Relaxed structures from a DFT study of interstitial Ti inside the layer in free-standing monolayer 1T-HfS2

They can include metastable forms and reference structures, such as a clean host or a free molecule. Learned potentials proposed many of the starting structures, and made any amorphous part.

A slab (Hf36S72Ti, charge +2), relaxed in r2SCAN+rVV10:
109
Lattice="21.7999 0 0 -10.8999 18.8793 0 0 0 19" pbc="T T F"
S 2.144 1.379 7.679
S 10.782 16.339 7.672
S -7.318 16.814 7.91
S 5.567 1.156 8.018
S 12.687 13.483 8.009
S -5.479 13.599 8.022
S -3.617 16.829 8.023
S 3.684 4.282 8.15
S 1.826 7.348 8.139
S 14.515 10.436 8.148
S -3.656 10.459 8.107
S -0.007 10.481 8.101
S 3.65 10.476 8.129
S 9.036 13.549 8.134
S -1.823 13.639 8.051
S 1.817 13.644 8.093
S 5.449 13.624 8.123
S 0.012 16.819 8.101
S 3.642 16.811 8.146
S 9.117 1.094 8.15
S 12.742 1.08 8.205
S -0.064 4.163 8.229
S 7.31 4.226 8.191
S 10.937 4.2 8.245
S -1.834 7.322 8.16
S 5.496 7.348 8.183
S 9.113 7.322 8.23
S 12.733 7.307 8.243
S 16.339 7.305 8.21
S 7.282 10.442 8.174
S 10.897 10.433 8.181
S 7.265 16.86 8.217
Hf -10.414 18.602 8.193
S 16.419 1.048 8.311
S 18.205 4.141 8.316
S 14.579 4.17 8.291
S 20.211 0.921 8.628
Hf 3.75 0.089 9.269
Hf 12.699 15.588 9.263
Hf -5.456 15.737 9.365
Hf 7.302 0.009 9.529
Hf 1.882 3.264 9.542
Hf -3.639 12.596 9.478
Hf -0.015 12.596 9.506
Hf 3.607 12.576 9.542
Hf 14.545 12.552 9.524
Hf 9.017 15.617 9.526
Hf -1.826 15.735 9.476
Hf 1.791 15.729 9.541
Hf 10.901 0.001 9.593
Hf 5.508 3.2 9.596
Hf -3.646 6.326 9.646
Hf 0.015 6.369 9.576
Hf 3.668 6.354 9.603
Hf -5.45 9.44 9.597
Hf 5.45 9.441 9.61
Hf 12.725 9.413 9.645
Hf -1.825 9.467 9.552
Hf 1.814 9.47 9.552
Hf 7.231 12.527 9.587
Hf 10.884 12.509 9.582
Hf 5.395 15.684 9.559
Hf 3.599 18.875 9.636
Hf 12.727 3.146 9.704
Hf 9.111 3.153 9.65
Hf 7.293 6.307 9.665
Hf 10.915 6.285 9.698
Hf 14.539 6.285 9.706
Hf 9.085 9.411 9.657
Hf 16.356 3.144 9.767
Hf -1.802 3.282 9.837
Hf 7.159 18.801 9.831
S -9.395 18.009 10.382
Ti 21.278 0.301 10.748
S -7.324 14.764 10.812
S -5.547 17.839 10.815
S 3.607 2.011 10.882
S -3.7 14.724 10.873
S -0.041 14.69 10.947
S 10.959 14.749 10.871
S 7.245 2.067 11.024
S 1.851 5.283 11.005
S -3.616 8.434 11.039
S -0.001 8.429 11.007
S 3.612 8.428 11.033
S 5.411 11.544 11.024
S 9.084 11.549 11.048
S -5.445 11.583 10.972
S -1.84 11.577 10.952
S 1.785 11.561 10.977
S 12.731 11.574 11.016
S 7.251 14.636 10.988
S 3.604 14.669 10.993
S -1.85 17.804 10.972
S 1.791 17.794 11.03
S 10.89 2.062 11.085
S 14.531 2.054 11.137
S 5.444 5.241 11.062
S 9.083 5.231 11.108
S 12.73 5.237 11.14
S 16.385 5.268 11.141
S -1.779 5.362 11.134
S 7.253 8.402 11.085
S 10.911 8.402 11.103
S 14.557 8.419 11.085
S 5.368 17.737 11.123
S 18.22 2.066 11.196
S 0.126 2.423 11.328
S 8.866 17.557 11.32

A slab (Hf36S72Ti, charge +2, net moment 2 μB), relaxed in r2SCAN+rVV10:
109
Lattice="21.7999 0 0 -10.8999 18.8793 0 0 0 19" pbc="T T F"
S 2.127 1.35 7.658
S 10.795 16.367 7.659
S -7.329 16.819 7.89
S 5.576 1.152 7.963
S -0.007 10.479 8.036
S 12.691 13.477 7.962
S -5.48 13.596 7.971
S -1.822 13.639 7.989
S 1.822 13.648 8.036
S -3.614 16.829 7.971
S 9.124 1.095 8.101
S 7.312 4.222 8.131
S 3.656 4.257 8.113
S -1.837 7.312 8.12
S 1.814 7.341 8.077
S 5.492 7.345 8.116
S 10.9 10.437 8.131
S 14.515 10.432 8.101
S -3.66 10.455 8.052
S 3.649 10.48 8.06
S 7.286 10.451 8.116
S 5.451 13.639 8.076
S 9.042 13.586 8.111
S 0.017 16.823 8.052
S 3.65 16.817 8.12
S 12.748 1.083 8.175
S -0.084 4.15 8.213
S 10.944 4.197 8.204
S 9.118 7.322 8.17
S 12.738 7.304 8.204
S 16.337 7.299 8.175
S 7.265 16.88 8.214
S 16.425 1.044 8.319
S 18.209 4.135 8.318
S 14.592 4.162 8.275
Hf -10.428 18.61 8.27
S 20.179 0.937 8.652
Hf 3.795 0.095 9.24
Hf 12.715 15.548 9.239
Hf -5.443 15.73 9.309
Hf -3.632 12.592 9.419
Hf -0.008 12.592 9.441
Hf -1.82 15.73 9.419
Hf 7.323 0.014 9.482
Hf 1.833 3.206 9.538
Hf 5.497 3.216 9.531
Hf 3.655 6.331 9.533
Hf 0.028 6.372 9.543
Hf 5.449 9.44 9.54
Hf -1.82 9.465 9.489
Hf 1.823 9.466 9.488
Hf 7.244 12.548 9.532
Hf 10.865 12.512 9.53
Hf 14.55 12.533 9.481
Hf 3.614 12.569 9.487
Hf 1.793 15.724 9.489
Hf 5.397 15.671 9.542
Hf 9.04 15.688 9.535
Hf 10.905 0.002 9.551
Hf 9.107 3.159 9.605
Hf -3.648 6.336 9.616
Hf 7.286 6.313 9.593
Hf 10.911 6.288 9.649
Hf -5.448 9.436 9.551
Hf 9.077 9.414 9.593
Hf 12.719 9.414 9.605
Hf 3.59 18.872 9.617
Hf 12.725 3.151 9.676
Hf 14.535 6.285 9.677
Hf 16.355 3.144 9.775
Hf -1.797 3.321 9.861
Hf 7.128 18.776 9.863
S -9.339 17.98 10.401
Ti 21.292 0.297 10.789
S 3.623 2.004 10.848
S -3.694 14.72 10.818
S 10.976 14.742 10.847
S -7.306 14.751 10.775
S -5.527 17.832 10.775
S -5.437 11.584 10.923
S -1.836 11.577 10.89
S 1.785 11.557 10.914
S -0.043 14.682 10.89
S -1.849 17.797 10.924
S 7.243 2.07 10.968
S 10.882 2.061 11.044
S 5.444 5.242 11
S 1.856 5.291 10.957
S -3.612 8.45 10.995
S 0.005 8.441 10.952
S 3.615 8.425 10.96
S 7.25 8.402 11.02
S 14.557 8.426 11.044
S 5.412 11.538 10.959
S 9.083 11.545 10.998
S 12.729 11.573 10.967
S 7.247 14.628 10.956
S 3.593 14.656 10.952
S 1.777 17.784 10.995
S 14.517 2.054 11.123
S 9.073 5.237 11.052
S 12.72 5.243 11.105
S 16.381 5.282 11.123
S -1.78 5.406 11.124
S 10.902 8.405 11.052
S 5.329 17.719 11.125
S 18.229 2.063 11.199
S 0.123 2.469 11.342
S 8.828 17.54 11.339

A slab (Hf36S72Ti, charge +2, net moment 2 μB), relaxed in HSE06:
109
Lattice="21.8967 0 0 -10.9484 18.9631 0 0 0 19" pbc="T T F"
S 2.121 1.348 7.666
S 10.841 16.452 7.667
S -7.376 16.901 7.898
S 5.589 1.153 7.955
S 1.822 7.372 8.04
S -3.682 10.503 8.025
S -0.012 10.527 7.998
S 3.665 10.527 8.017
S 12.744 13.546 7.956
S -5.513 13.662 7.956
S -1.838 13.704 7.959
S 1.827 13.711 7.998
S 5.475 13.7 8.04
S -3.639 16.907 7.955
S 0.012 16.901 8.025
S 9.161 1.099 8.083
S 7.345 4.235 8.111
S 3.671 4.269 8.096
S -1.849 7.342 8.093
S 5.521 7.375 8.08
S 9.165 7.352 8.144
S 7.323 10.495 8.08
S 10.953 10.486 8.112
S 14.578 10.481 8.084
S 9.087 13.65 8.096
S 3.666 16.894 8.093
S 12.807 1.088 8.159
S -0.082 4.164 8.205
S 10.998 4.212 8.188
S 12.8 7.334 8.188
S 16.41 7.329 8.159
S 7.301 16.952 8.205
S 16.509 1.043 8.318
S 18.3 4.146 8.318
S 14.667 4.175 8.267
Hf -10.475 18.69 8.292
S 20.286 0.93 8.684
Hf 3.813 0.098 9.247
Hf 12.77 15.612 9.246
Hf -5.468 15.8 9.295
Hf 1.83 9.511 9.441
Hf -3.65 12.647 9.39
Hf -0.011 12.649 9.399
Hf 3.627 12.623 9.441
Hf -1.829 15.801 9.39
Hf 7.357 0.016 9.464
Hf 10.955 0.002 9.527
Hf 1.844 3.242 9.54
Hf 5.523 3.232 9.514
Hf 0.028 6.407 9.509
Hf 3.676 6.367 9.492
Hf -5.472 9.476 9.528
Hf -1.83 9.509 9.453
Hf 5.474 9.482 9.496
Hf 7.273 12.596 9.493
Hf 10.911 12.565 9.515
Hf 14.613 12.585 9.464
Hf 5.415 15.736 9.51
Hf 9.063 15.745 9.541
Hf 1.799 15.795 9.453
Hf 9.15 3.173 9.584
Hf 7.322 6.34 9.561
Hf 10.963 6.313 9.625
Hf -3.662 6.361 9.596
Hf 9.119 9.453 9.562
Hf 12.776 9.453 9.585
Hf 3.609 18.955 9.595
Hf 12.786 3.162 9.66
Hf 14.604 6.31 9.66
Hf 16.436 3.153 9.766
Hf -1.789 3.339 9.869
Hf 7.163 18.843 9.868
S -9.388 18.062 10.406
S 3.644 2.024 10.839
S -7.335 14.811 10.764
S -3.707 14.783 10.791
S 11.019 14.797 10.84
S -5.545 17.911 10.764
Ti 21.377 0.301 10.855
S 7.278 2.082 10.945
S 1.87 5.338 10.931
S 0.008 8.486 10.91
S 3.631 8.468 10.913
S -5.458 11.634 10.896
S -1.841 11.629 10.85
S 1.793 11.607 10.866
S 5.431 11.585 10.914
S 12.785 11.62 10.946
S -0.043 14.744 10.85
S 3.604 14.714 10.911
S 7.261 14.675 10.932
S -1.855 17.874 10.896
S 10.932 2.068 11.02
S 5.468 5.276 10.966
S 9.113 5.262 11.023
S 7.278 8.44 10.98
S 10.948 8.44 11.023
S -3.624 8.49 10.964
S 14.624 8.463 11.021
S 9.114 11.59 10.967
S 1.784 17.858 10.964
S 14.584 2.058 11.104
S 12.778 5.265 11.083
S 16.459 5.305 11.104
S -1.782 5.447 11.104
S 5.342 17.784 11.104
S 18.323 2.064 11.191
S 0.143 2.511 11.333
S 8.846 17.586 11.334

A slab (Hf36S72Ti, charge +1, net moment 1 μB), relaxed in HSE06:
109
Lattice="21.8967 0 0 -10.9484 18.9631 0 0 0 19" pbc="T T F"
S 2.143 1.37 7.683
S 10.834 16.42 7.682
S -7.357 16.89 7.928
S 5.587 1.152 8.011
S 12.744 13.549 8.011
S -5.506 13.664 8.016
S -1.836 13.703 8.042
S -3.638 16.9 8.017
S 9.157 1.093 8.135
S 3.697 4.294 8.123
S -1.847 7.353 8.139
S 1.829 7.383 8.112
S 5.52 7.382 8.148
S -3.677 10.51 8.095
S -0.011 10.531 8.073
S 3.664 10.528 8.106
S 7.316 10.493 8.149
S 14.58 10.487 8.134
S 9.078 13.615 8.124
S 1.824 13.709 8.074
S 5.47 13.689 8.114
S 0.009 16.893 8.097
S 3.658 16.886 8.141
S 12.799 1.082 8.202
S -0.068 4.18 8.224
S 7.342 4.242 8.17
S 10.988 4.214 8.226
S 12.793 7.34 8.226
S 16.411 7.338 8.201
S 9.156 7.356 8.207
S 10.946 10.484 8.17
S 7.294 16.932 8.224
Hf -10.469 18.685 8.229
S 16.495 1.046 8.314
S 14.649 4.185 8.287
S 18.291 4.154 8.314
S 20.294 0.927 8.638
Hf 3.778 0.089 9.274
Hf 12.76 15.646 9.274
Hf -5.476 15.803 9.37
Hf 7.342 0.01 9.519
Hf 1.893 3.284 9.531
Hf -1.831 9.509 9.528
Hf 1.821 9.513 9.522
Hf -3.653 12.65 9.468
Hf 3.62 12.63 9.524
Hf 14.611 12.6 9.519
Hf -0.015 12.651 9.489
Hf 9.052 15.683 9.531
Hf -1.833 15.802 9.469
Hf 1.798 15.795 9.531
Hf 10.95 -0.001 9.584
Hf 5.531 3.219 9.573
Hf 9.15 3.167 9.632
Hf 7.326 6.335 9.632
Hf -3.66 6.358 9.634
Hf 0.019 6.398 9.554
Hf 3.685 6.385 9.569
Hf -5.472 9.48 9.582
Hf 5.473 9.483 9.579
Hf 9.125 9.451 9.633
Hf 12.781 9.455 9.631
Hf 7.262 12.58 9.57
Hf 10.927 12.564 9.574
Hf 5.418 15.748 9.557
Hf 3.613 18.954 9.635
Hf 12.783 3.16 9.692
Hf 10.963 6.313 9.674
Hf 14.604 6.313 9.692
Hf 16.429 3.158 9.765
Hf -1.805 3.301 9.841
Hf 7.189 18.877 9.838
S -9.429 18.087 10.397
Ti 21.377 0.305 10.756
S -7.355 14.821 10.819
S -5.565 17.922 10.819
S 3.634 2.032 10.869
S -1.846 11.624 10.936
S -0.041 14.75 10.938
S -3.711 14.784 10.865
S 11.006 14.801 10.87
S 7.28 2.081 11.008
S 1.865 5.316 10.985
S 5.471 5.269 11.028
S -3.629 8.472 11.024
S 0.005 8.468 10.977
S 3.63 8.463 11.003
S -5.465 11.629 10.958
S 1.794 11.606 10.951
S 5.435 11.588 11.004
S 9.121 11.59 11.029
S 12.787 11.618 11.008
S 3.618 14.725 10.98
S 7.279 14.691 10.987
S -1.856 17.882 10.959
S 1.797 17.871 11.026
S 10.939 2.073 11.067
S 14.594 2.064 11.132
S 9.121 5.257 11.085
S 12.784 5.261 11.119
S 16.458 5.293 11.132
S -1.782 5.394 11.12
S 7.285 8.436 11.051
S 10.957 8.436 11.085
S 14.623 8.454 11.066
S 5.388 17.811 11.12
S 18.308 2.072 11.191
S 0.139 2.438 11.318
S 8.91 17.629 11.315

A slab (Hf36S72Ti, charge +2), relaxed in rev-vdW-DF2:
109
Lattice="21.7761 0 0 -10.888 18.8586 0 0 0 19" pbc="T T F"
S 2.151 1.38 7.643
S 10.765 16.305 7.653
S -7.314 16.793 7.875
S 5.57 1.164 7.995
S -0.006 10.464 8.048
S 12.662 13.452 8.003
S -5.486 13.574 7.989
S -1.823 13.625 8
S -3.61 16.821 7.987
S 9.112 1.104 8.145
S 3.686 4.274 8.129
S -1.84 7.301 8.124
S 1.83 7.33 8.1
S -3.664 10.438 8.069
S 14.486 10.417 8.148
S 3.66 10.462 8.097
S 9.029 13.531 8.143
S 1.825 13.633 8.052
S 5.457 13.611 8.111
S 0.019 16.812 8.072
S 3.648 16.801 8.134
S 12.732 1.089 8.209
S -0.075 4.143 8.209
S 7.31 4.225 8.195
S 5.503 7.336 8.174
S 16.309 7.289 8.206
S 7.288 10.429 8.181
S 10.883 10.418 8.203
S 7.264 16.851 8.224
Hf -10.396 18.575 8.168
S 16.404 1.052 8.323
S 18.175 4.125 8.317
S 10.927 4.2 8.267
S 14.559 4.166 8.312
S 9.11 7.315 8.251
S 12.714 7.298 8.268
S 20.192 0.911 8.633
Hf 3.75 0.09 9.246
Hf 12.683 15.567 9.251
Hf -5.454 15.721 9.329
Hf -3.637 12.583 9.444
Hf -1.828 15.716 9.444
Hf 7.294 0.007 9.525
Hf 1.881 3.255 9.525
Hf -1.826 9.456 9.514
Hf 1.81 9.459 9.514
Hf 14.529 12.538 9.53
Hf -0.016 12.581 9.463
Hf 3.601 12.561 9.519
Hf 9.008 15.602 9.541
Hf 1.785 15.712 9.52
Hf 10.888 0 9.595
Hf 5.506 3.196 9.597
Hf -3.641 6.318 9.641
Hf 3.664 6.346 9.592
Hf 0.015 6.361 9.55
Hf -5.444 9.429 9.594
Hf 5.444 9.43 9.609
Hf 7.224 12.512 9.605
Hf 10.873 12.493 9.609
Hf 5.385 15.664 9.564
Hf 3.595 18.853 9.649
Hf 9.106 3.147 9.675
Hf 12.718 3.142 9.737
Hf 7.287 6.299 9.688
Hf 10.905 6.277 9.74
Hf 14.526 6.274 9.737
Hf 9.077 9.399 9.694
Hf 12.716 9.4 9.68
Hf 16.343 3.137 9.802
Hf -1.799 3.279 9.846
Hf 7.146 18.777 9.858
S -9.391 17.997 10.371
Ti 21.249 0.304 10.751
S -7.306 14.756 10.809
S -5.544 17.81 10.805
S 3.596 1.998 10.881
S -1.834 11.562 10.924
S -3.693 14.705 10.85
S -0.044 14.664 10.926
S 10.958 14.748 10.892
S 7.229 2.055 11.043
S 1.845 5.275 10.998
S -3.598 8.43 11.036
S 0 8.421 10.984
S 3.595 8.419 11.028
S 1.776 11.545 10.955
S 5.391 11.531 11.034
S -5.425 11.575 10.973
S 3.592 14.646 10.993
S 7.241 14.623 11.012
S -1.851 17.771 10.972
S 1.785 17.761 11.041
S 10.873 2.046 11.118
S 5.425 5.231 11.078
S -1.766 5.366 11.141
S 7.232 8.394 11.117
S 14.555 8.417 11.119
S 9.071 11.542 11.088
S 12.725 11.57 11.051
S 14.513 2.042 11.176
S 18.204 2.066 11.23
S 9.065 5.221 11.15
S 12.719 5.229 11.189
S 16.379 5.27 11.173
S 10.899 8.395 11.154
S 5.355 17.707 11.152
S 0.13 2.419 11.344
S 8.858 17.541 11.357
